Task: estimate the PBEsol ΔSCF on r2SCAN+rVV10 geometries result for a C atom (in C6H19HfN4; bonded to 3 H and N; one of 2 alike) of the adsorbed product of the step O-Hf(NEtMe)3* + N2H4 → O-Hf(NEtMe)2(NHNH2)* + HNEtMe (earlier: Hf(NEtMe)4 binds at O-H and loses NEtMe as HNEtMe) on α-cristobalite SiO2(101) with 4.9 single silanols per nm² (coverage 0.61 per nm²) (remark: its lab check passed, but had no case like this; the product may have lower forms).
Answer: C 1s XPS binding energy referred to the vacuum level of the surface before adsorption and calibrated to a single measured peak 290.85 eV